Simulation summary

Q: What does r²SCAN give for scandium zirconium silicide (ScZrSi) (P4/nmm, No. 129)?
A: The average volume per atom is 20.5 Å³ per atom.

Task: estimate the r²SCAN result for AgHg2InSe2S2 (Fmm2, No. 42).
Answer: average volume per atom 27.0 Å³ per atom

Q: What does HSE06+D3 give for zirconium tin selenide (Zr4SnSe10) (C2/m, No. 12)?
A: The average volume per atom is 26.2 Å³ per atom.

Task: estimate the PBEsol+D3(BJ) result for MgCu2SiS2Te2 (Fmm2, No. 42).
Answer: average volume per atom 21.5 Å³ per atom

Task: estimate the r²SCAN result for Al3Ga3PAs5 (R3, No. 146).
Answer: average volume per atom 22.4 Å³ per atom

Q: What does HSE give for the Zr-Nb-Mo-Ga compound Zr8NbMoGa6 (I-42m, No. 121)?
A: The average volume per atom is 19.0 Å³ per atom.

Task: estimate the r²SCAN result for the V-Co-Ni compound V2CoNi5 (I4/mmm, No. 139) (remark: doubtful).
Answer: average volume per atom 11.0 Å³ per atom

Q: What does HSE give for Ba3Be3As2PH3 (R3, No. 146)?
A: The average volume per atom is 17.9 Å³ per atom.